With r2SCAN with HSE06 band edges, we obtain for Gd on Tl's site in TlTaS3 [Pnma] (remark: further charges may be stable; 4f levels left out) an E(2+/1+) - E_VBM of 1.07 eV and an E(1+/0) - E_VBM of 1.09 eV. Calculations on holes in Rb3HSe2O8 [C2/c] with HSE06 + spin-orbit coupling (remark: The holes are so heavy that they may hop rather than move in bands, which the calculation assumes) yield a S (300 K, doping 1e+21 cm⁻³) of 137 μV/K.